With GGA-PBEsol, we obtain for the (10-10) surface of Mg2Ag3In [P-3m1] (8.1 Å film) a surface energy γ of 0.89 J m-2. Calculations on a (1 0 0) slab of zirconium titanium nitride Zr2TiN [Immm] (8.2-Å-thick slab) with DFT-LDA (remark: doubtful: it includes the strain energy of another functional's geometry) yield a surface energy γ of 2.53 J m-2.